Ge dangling bond (backed by two Ge and one Si) with added OH near the interface of SiO2 on relaxed Si0.25Ge0.75(001), in the Si0.25Ge0.75, 0.5 Å away from interface 2
functional: DFT (r2SCAN)
remark: one site in one model; the site was built around H, so may be tight; a lower structure may be missing; not checked against measurements
passivation reaction energy (exothermic negative), exchanging atoms with O2 and H2 gas molecules, Fermi level at mid-gap of Si0.25Ge0.75: -3.22 eV
reaction energy of passivation by H2O with 1/2 H2 released (negative if exothermic), E_F at mid-gap of Si0.25Ge0.75: -0.74 eV